| Crystal | Symmetry | Method | Shortest distance from Hg to its first shell of neighbours [Å] | Longest distance from Hg to its first shell of neighbours [Å] |
|---|---|---|---|---|
| HgCd4O5 | C2/m, no. 12 | DFT-r2SCAN | 2.413 | 2.447 |